1. Na3B3O5(OH)2 (Pnma): HSE06 theoretical direct band gap 6.46 eV, theoretical band gap in the presence of spin-orbit coupling 6.41 eV